Computed values

Calculations on Ag on Zn's site next to a vacancy of Zn in wurtzite ZnO in P63mc (charge 0, spin 1/2, about Cs symmetry, nucleus: O with 3 Zn at 2.01 Å, with the most spin) with PBEsol on HSE06 geometries (remark: not a gapped ground state in this method) yield a ¹⁷O A_iso of -16.2 MHz, an anisotropic part b of the ¹⁷O hyperfine interaction (A∥ = a_iso + 2b) of -54.7 MHz, a ¹⁷O nuclear quadrupole coupling e²Qq/h of -2.75 MHz and a Voronoi spin population of the atom of 0.398 electrons.